Calculated properties

* cubic BN (Fm-3m, No. 225): optB88-vdW energy relative to the P63/mmc structure 1772 meV/atom